* SrZr₂RuSb (P4/nmm): r²SCAN formation enthalpy -0.77 eV per atom
* KAg₃Au₂ (P6/mmm): r²SCAN net spin moment 0.00 Bohr magnetons per atom
* BiCuS (Pnma): r²SCAN formation enthalpy -0.17 eV per atom
* Zr₄Fe₆AlSi (P-3m1): r²SCAN compression modulus 138 GPa
* TbB₂C₂ (P4/mbm): r²SCAN density 6.63 g/cc, decomposition energy (negative if stable) -58 meV/atom, DOS at the Fermi level 0.18 per eV per atom
* Hf₂Ta₄Rh₇GeSb₅Te (P1): r²SCAN net spin moment 0.00 Bohr magnetons per atom
* Cu₂AlO₄ (Fd-3m), neutral oxygen vacancy defect: r²SCAN total magnetic moment difference (cell with one vacancy minus perfect cell) -2 μB
* Cu₁₁Mg₂BeInSn₅Te₂₀ (P1): r2SCAN+rVV10 formation enthalpy -0.26 eV per atom
* Pt₃Sn₅ (I4/m): r²SCAN density 11.16 g/cc, decomposition energy (negative if stable) 170 meV/atom, atomization energy per atom 4.48 eV per atom, DOS at the Fermi level 0.45 per eV per atom
* Ba₈Sb₅I (I-4): r2SCAN+rVV10 net spin moment 0.00 Bohr magnetons per atom
* HAsO3 (C2/c): r2SCAN+D4 rigidity modulus 37 GPa, Young's modulus E 95 GPa
* ordered In₀.₅Ga₁.₅O₃ (Cm): HSE06 calculated band gap 3.38 eV; vs experiment: In0.5Ga1.5O3 (alloy): band gap 4.55 eV (PLD film)
* CaFe₃Ti₄O₁₂ (Im-3): HSE06 calculated smallest direct gap 2.21 eV, density 4.75 g/cc, decomposition energy (negative if stable) 33 meV/atom
* Gd7HfV7SiO32 (Fmm2): HSE06 formation enthalpy -2.98 eV per atom
* ordered Ta₀.₅Nb₀.₅B (Amm2): PBEsol rigidity modulus 220 GPa, Young's modulus E 527 GPa
* Ti4WC4 (I4/m), face: (0 0 1): r²SCAN weighted surface energy γ̄ (Wulff shape) 1.97 J m⁻², area fraction of the dominant facet family in the Wulff shape 63 %, flatness of the equilibrium crystal shape 1.14, elongation of the crystal's equilibrium form 1, ECS sphericity 0.82, formation energy E_f of 5 nm NPs -0.596 eV per atom